DFT results

When the recoil ejection of GeH from the surface of (100) face of Si0.5Ge0.5 with a dimer reconstruction of 2×1 periodicity and one chemisorbed hydrogen per dimer atom (kick 25° from the outward normal at a random open azimuth to the group GeH as a whole, which has 2 Ge-Ge and 1 Ge-Si bonds to the surface and whose Ge lies 1.45 Å below the highest atom, 1.22 nm² cell at 0 K, one trajectory after a recoil of 8.49 eV) is calculated with r²SCAN molecular dynamics, the GeH displacement along the outward normal at t = 156.62 fs is 3.51 angstrom and the GeH displacement along the outward normal at t = 196.4 fs is 4.00 angstrom.